First-principles data

r2SCAN meta-GGA run on Li4Ti11O24 (space group P1) finished: magnetic moment = 0.00 μB per atom
HSE06 hybrid DFT run on CsAsTeO₆ (space group P312) finished: magnetic moment = 0.00 μB per atom
r2SCAN+U run on AcVO₃ (space group Imma) finished: magnetic moment = 0.00 μB per atom
r2SCAN+rVV10 run on Sr3GaAlP4 (space group C2) finished: magnetic moment = 0.00 μB per atom
r2SCAN+rVV10 run on Y₂ReAl₃ (space group P6₃/mmc) finished: magnetic moment = 0.00 μB per atom
r2SCANh run on BaCu₁₆Cd₇Sn₈S₃₂ (space group I-42m) finished: magnetic moment = 0.00 μB per atom
HSE06 hybrid DFT run on orthorhombic perovskite ScVO₃ finished: magnetic moment = 0.00 μB per atom
r2SCAN meta-GGA run on Tb₃Cu₂Ge₄ (space group C2/m) (remark: 4f moments left out) finished: magnetic moment = 0.00 μB per atom